Relaxed structures from a DFT study of CH3CH(CH3)OH adsorbed on Rh(111) precovered with 3.0 CH2CHCH2 per nm²

They can include metastable forms and reference structures, such as a clean host or a free molecule. Learned potentials proposed many of the starting structures, and made any amorphous part.

A slab (C12H23ORh64), relaxed in rev-vdW-DF2 with the first 32 atoms held:
100
Lattice="10.7803 0 0 -5.3901 9.336 0 0 0 25" pbc="T T F"
Rh 0 1.556 6
Rh 2.695 1.556 6
Rh 5.39 1.556 6
Rh 8.085 1.556 6
Rh -1.347 3.89 6
Rh 1.347 3.89 6
Rh 4.043 3.89 6
Rh 6.738 3.89 6
Rh -2.695 6.224 6
Rh 0 6.224 6
Rh 2.695 6.224 6
Rh 5.39 6.224 6
Rh -4.043 8.558 6
Rh -1.348 8.558 6
Rh 1.348 8.558 6
Rh 4.043 8.558 6
Rh 1.347 0.778 8.2
Rh 4.043 0.778 8.2
Rh 6.738 0.778 8.2
Rh 9.433 0.778 8.2
Rh 0 3.112 8.2
Rh 2.695 3.112 8.2
Rh 5.39 3.112 8.2
Rh 8.085 3.112 8.2
Rh -1.347 5.446 8.2
Rh 1.347 5.446 8.2
Rh 4.043 5.446 8.2
Rh 6.738 5.446 8.2
Rh -2.695 7.78 8.2
Rh 0 7.78 8.2
Rh 2.695 7.78 8.2
Rh 5.39 7.78 8.2
Rh 4.032 7.007 10.344
Rh 0.006 0.011 10.383
Rh 8.073 0.011 10.387
Rh 1.335 2.343 10.36
Rh 4.045 2.321 10.351
Rh 6.744 2.325 10.367
Rh 9.421 2.339 10.399
Rh -2.677 4.666 10.396
Rh -0.008 4.671 10.387
Rh 2.671 4.67 10.372
Rh 5.395 4.668 10.359
Rh -4.039 7.012 10.367
Rh -1.35 7.01 10.359
Rh 1.335 7.023 10.374
Rh -2.702 9.332 10.386
Rh -0.007 9.327 10.398
Rh -0.009 1.554 12.505
Rh 2.686 1.592 12.505
Rh 5.351 1.58 12.508
Rh 4.033 3.893 12.514
Rh 6.709 3.895 12.528
Rh -2.721 6.219 12.505
Rh 2.696 6.218 12.505
Rh 5.364 6.216 12.504
Rh -0.008 6.258 12.5
Rh 4.051 8.541 12.5
Rh 8.067 1.551 12.623
Rh 1.353 3.908 12.629
Rh -1.385 8.572 12.633
Rh -1.354 3.922 12.737
Rh 1.357 8.549 12.726
Rh -4.079 8.562 12.713
C 6.828 0.152 14.739
C 7.892 1.151 14.692
C -0.348 3.498 14.743
C 1.045 3.916 14.712
H 4.268 5.507 14.691
C -3.218 8.032 14.7
C -1.866 8.58 14.694
C -1.45 4.396 14.818
C 1.672 8.087 14.805
C -4.405 8.808 14.815
H -3.319 6.948 14.86
H 3.584 0.285 15.048
H 5.823 0.52 14.97
H 8.868 0.775 15.034
H -0.54 2.441 14.959
H -1.233 5.452 15.023
H 2.687 7.731 15.014
H 1.079 0.525 15.105
H 1.752 3.189 15.131
H 6.214 4.401 15.132
H 1.239 4.937 15.071
H 7.623 2.107 15.157
H 8.385 4.046 15.236
H 0.885 7.431 15.185
H -1.118 7.933 15.172
H 5.465 8.302 15.152
H 4.153 3.078 15.284
O 4.688 5.744 15.556
C 5.503 4.632 15.963
C 4.656 3.391 16.217
H 5.283 2.552 16.561
H 3.891 3.598 16.982
H 6.879 5.973 16.969
C 6.279 5.079 17.189
H 6.953 4.281 17.534
H 5.584 5.325 18.006

A slab (C12H23ORh64), relaxed in rev-vdW-DF2 with the first 32 atoms held:
100
Lattice="10.7803 0 0 -5.3901 9.336 0 0 0 25" pbc="T T F"
Rh 0 1.556 6
Rh 2.695 1.556 6
Rh 5.39 1.556 6
Rh 8.085 1.556 6
Rh -1.347 3.89 6
Rh 1.347 3.89 6
Rh 4.043 3.89 6
Rh 6.738 3.89 6
Rh -2.695 6.224 6
Rh 0 6.224 6
Rh 2.695 6.224 6
Rh 5.39 6.224 6
Rh -4.043 8.558 6
Rh -1.348 8.558 6
Rh 1.348 8.558 6
Rh 4.043 8.558 6
Rh 1.347 0.778 8.2
Rh 4.043 0.778 8.2
Rh 6.738 0.778 8.2
Rh 9.433 0.778 8.2
Rh 0 3.112 8.2
Rh 2.695 3.112 8.2
Rh 5.39 3.112 8.2
Rh 8.085 3.112 8.2
Rh -1.347 5.446 8.2
Rh 1.347 5.446 8.2
Rh 4.043 5.446 8.2
Rh 6.738 5.446 8.2
Rh -2.695 7.78 8.2
Rh 0 7.78 8.2
Rh 2.695 7.78 8.2
Rh 5.39 7.78 8.2
Rh 2.687 4.675 10.342
Rh 2.694 0.007 10.382
Rh 8.078 0.005 10.384
Rh 10.764 0.004 10.359
Rh 1.342 2.325 10.38
Rh 4.033 2.325 10.369
Rh 6.745 2.321 10.384
Rh 9.422 2.34 10.4
Rh -2.684 4.668 10.362
Rh -0.015 4.673 10.385
Rh 5.393 4.673 10.371
Rh -4.04 7.001 10.367
Rh -1.343 7.012 10.393
Rh 1.327 7.002 10.373
Rh 4.036 7.016 10.391
Rh -0.009 9.333 10.358
Rh -0.004 1.566 12.501
Rh 5.379 1.579 12.5
Rh 1.37 3.892 12.498
Rh 4.03 3.909 12.499
Rh 6.729 3.898 12.512
Rh -2.718 6.242 12.499
Rh 2.694 6.222 12.506
Rh 1.314 8.549 12.498
Rh -4.075 8.554 12.494
Rh -1.347 3.909 12.623
Rh 5.393 6.218 12.585
Rh -1.377 8.584 12.633
Rh 4.021 8.565 12.632
Rh 2.67 1.58 12.73
Rh 8.052 1.554 12.749
Rh 0.015 6.226 12.729
C 8.839 0.992 14.745
C 3.473 1.066 14.726
C -1.068 4.263 14.688
C -0.757 5.69 14.733
C 3.839 8.918 14.703
C -1.672 8.962 14.693
C 7.492 1.445 14.814
C 2.177 1.65 14.809
C 0.567 6.207 14.802
H 4.338 1.71 14.931
O 5.515 6.303 14.878
H 6.705 0.705 15.003
H 9.63 1.706 14.994
H -0.239 3.621 15.022
H 6.289 4.434 15.02
H 1.389 5.511 15.006
H -1.587 6.366 14.962
H -2.534 8.36 15.021
H 1.329 0.998 15.05
H 3.835 4.232 15.106
H 4.654 6.704 15.106
H 3.066 8.232 15.09
H 4.83 8.737 15.146
H 7.282 2.437 15.221
H 2.078 2.676 15.173
H -2.018 3.998 15.17
H 0.731 7.219 15.182
H -0.739 8.657 15.187
C 5.719 5.107 15.692
C 4.387 4.471 16.034
H 4.531 3.542 16.606
H 3.773 5.154 16.647
H -3.291 5.969 16.594
C 6.556 5.477 16.904
H 6.814 4.575 17.48
H 6.004 6.163 17.566

A slab (C12H23ORh64), relaxed in rev-vdW-DF2 with the first 32 atoms held:
100
Lattice="10.7803 0 0 -5.3901 9.336 0 0 0 25" pbc="T T F"
Rh 0 1.556 6
Rh 2.695 1.556 6
Rh 5.39 1.556 6
Rh 8.085 1.556 6
Rh -1.347 3.89 6
Rh 1.347 3.89 6
Rh 4.043 3.89 6
Rh 6.738 3.89 6
Rh -2.695 6.224 6
Rh 0 6.224 6
Rh 2.695 6.224 6
Rh 5.39 6.224 6
Rh -4.043 8.558 6
Rh -1.348 8.558 6
Rh 1.348 8.558 6
Rh 4.043 8.558 6
Rh 1.347 0.778 8.2
Rh 4.043 0.778 8.2
Rh 6.738 0.778 8.2
Rh 9.433 0.778 8.2
Rh 0 3.112 8.2
Rh 2.695 3.112 8.2
Rh 5.39 3.112 8.2
Rh 8.085 3.112 8.2
Rh -1.347 5.446 8.2
Rh 1.347 5.446 8.2
Rh 4.043 5.446 8.2
Rh 6.738 5.446 8.2
Rh -2.695 7.78 8.2
Rh 0 7.78 8.2
Rh 2.695 7.78 8.2
Rh 5.39 7.78 8.2
Rh -0.012 4.673 10.345
Rh 5.382 0.003 10.391
Rh 8.077 0.011 10.366
Rh 1.347 2.334 10.36
Rh 4.057 2.337 10.385
Rh 6.732 2.336 10.388
Rh 9.401 2.332 10.388
Rh -2.705 4.689 10.378
Rh 2.696 4.68 10.362
Rh 5.39 4.677 10.357
Rh -1.357 7.014 10.386
Rh 1.357 7.013 10.387
Rh 4.038 6.998 10.385
Rh 6.735 6.993 10.398
Rh -2.687 9.326 10.366
Rh 5.394 9.324 10.35
Rh 0 1.558 12.517
Rh 2.673 1.564 12.527
Rh -1.343 3.888 12.508
Rh 1.323 3.882 12.502
Rh 4.016 3.885 12.505
Rh 6.731 3.925 12.503
Rh 0.015 6.211 12.5
Rh -4.075 8.584 12.509
Rh 1.348 8.555 12.507
Rh 4.045 8.587 12.504
Rh 5.366 1.602 12.635
Rh 5.367 6.24 12.625
Rh -1.354 8.561 12.619
Rh 8.091 1.564 12.707
Rh -2.673 6.22 12.728
Rh 2.664 6.225 12.711
C 6.992 1.137 14.716
C 5.728 1.851 14.7
H 0.46 3.022 14.711
C 3.592 5.625 14.676
C 4.926 6.207 14.692
C -2.557 7.171 14.743
C -1.513 8.19 14.691
C 8.274 1.743 14.826
H 3.523 4.532 14.802
C -2.306 5.773 14.803
C 2.384 6.365 14.824
H 6.93 0.051 14.876
H 5.798 2.914 14.974
H -1.283 5.427 14.995
H -3.566 7.522 14.984
H -0.525 7.852 15.038
H 2.48 2.084 15.148
H 8.331 2.796 15.122
H 4.96 7.242 15.065
H -1.812 9.146 15.137
H 9.106 1.13 15.181
H 4.894 1.348 15.202
H 7.7 5.11 15.199
H 5.691 5.568 15.152
H 1.492 5.826 15.155
H 2.463 7.405 15.159
H 0.568 0.564 15.373
O 0.843 3.288 15.585
C 1.766 2.264 15.99
C 1.038 0.958 16.292
H 1.736 0.195 16.671
H 3.029 3.747 16.947
H 0.258 1.127 17.05
C 2.526 2.799 17.191
H 3.286 2.076 17.523
H 1.833 2.985 18.026

A slab (C9H15Rh64), relaxed in rev-vdW-DF2 with the first 32 atoms held:
88
Lattice="10.7803 0 0 -5.3901 9.336 0 0 0 25" pbc="T T F"
Rh 0 1.556 6
Rh 2.695 1.556 6
Rh 5.39 1.556 6
Rh 8.085 1.556 6
Rh -1.347 3.89 6
Rh 1.347 3.89 6
Rh 4.043 3.89 6
Rh 6.738 3.89 6
Rh -2.695 6.224 6
Rh 0 6.224 6
Rh 2.695 6.224 6
Rh 5.39 6.224 6
Rh -4.043 8.558 6
Rh -1.348 8.558 6
Rh 1.348 8.558 6
Rh 4.043 8.558 6
Rh 1.347 0.778 8.2
Rh 4.043 0.778 8.2
Rh 6.738 0.778 8.2
Rh 9.433 0.778 8.2
Rh 0 3.112 8.2
Rh 2.695 3.112 8.2
Rh 5.39 3.112 8.2
Rh 8.085 3.112 8.2
Rh -1.347 5.446 8.2
Rh 1.347 5.446 8.2
Rh 4.043 5.446 8.2
Rh 6.738 5.446 8.2
Rh -2.695 7.78 8.2
Rh 0 7.78 8.2
Rh 2.695 7.78 8.2
Rh 5.39 7.78 8.2
Rh 4.033 7.007 10.345
Rh 0.005 0.011 10.381
Rh 8.072 0.011 10.386
Rh 1.335 2.344 10.36
Rh 4.044 2.324 10.356
Rh 6.744 2.324 10.367
Rh 9.421 2.339 10.399
Rh -2.679 4.666 10.392
Rh -0.009 4.671 10.386
Rh 2.672 4.671 10.373
Rh 5.395 4.668 10.358
Rh -4.04 7.013 10.37
Rh -1.351 7.01 10.359
Rh 1.336 7.022 10.376
Rh -2.703 9.332 10.387
Rh -0.008 9.328 10.398
Rh -0.009 1.554 12.503
Rh 2.687 1.594 12.506
Rh 5.35 1.581 12.51
Rh 4.038 3.897 12.521
Rh 6.708 3.895 12.523
Rh -2.723 6.219 12.503
Rh 2.7 6.218 12.506
Rh 5.362 6.211 12.508
Rh -0.009 6.258 12.498
Rh 4.051 8.538 12.498
Rh 8.068 1.549 12.62
Rh 1.35 3.909 12.626
Rh -1.387 8.569 12.633
Rh -1.356 3.92 12.735
Rh 1.354 8.548 12.723
Rh -4.08 8.562 12.72
C 6.823 0.156 14.734
C 7.895 1.145 14.688
C -0.389 3.521 14.742
C 1.005 3.945 14.703
C -3.238 8.062 14.712
C -1.872 8.577 14.694
C -1.494 4.417 14.81
C 1.652 8.089 14.8
C -4.398 8.882 14.81
H -3.364 6.986 14.899
H 3.605 0.281 15.043
H 5.822 0.534 14.966
H 8.869 0.761 15.026
H -0.576 2.467 14.974
H 1.188 4.974 15.045
H -1.279 5.475 15.004
H 2.666 7.723 15
H 1.121 0.601 15.078
H 1.72 3.233 15.136
H 7.634 2.102 15.156
H 8.334 4.072 15.22
H 0.861 7.439 15.182
H -1.138 7.915 15.173
H 5.448 8.43 15.155
